Computed values

| Crystal | Symmetry | Functional | Result |
|---|---|---|---|
| Rb2AgNbTe4 | #70 | r²SCAN+rVV10 | ΔE_hull 0.0 meV/atom; E_coh per atom 3.47 eV per atom; ρ 4.90 g/cm^3; formation enthalpy with spin-orbit coupling -0.765 eV per atom |
| Cs3WCl2F6 | #12 | r²SCAN+U shifted to the HSE06 gap | calculated onset energy in excess of the band gap Eg 2.96 eV; energy at which direct absorption first reaches 10 per micrometre 6.36 eV; direct contribution to the absorption coefficient at 589 nm 0.00 per μm; theoretical maximum power conversion efficiency of a 0.5 μm thick solar cell from direct absorption 0.6 % |
| Ca2ScAg3 | P4/mmm | r2SCAN meta-GGA | V/N 23.2 Å3/atom |
| CrW3(PO4)6 | #1 | r²SCAN+U | elastic modulus c11 126 GPa; elastic modulus c12 20.6 GPa; elastic modulus c13 49.6 GPa; elastic modulus c22 122 GPa; elastic modulus c23 47.9 GPa; elastic modulus c33 74.5 GPa |